Simulation summary

silica (P1, triclinic), Hᵢ⁰ center, supercell of 24 atoms / r²SCAN / maximum host-atom displacement 0.006 Å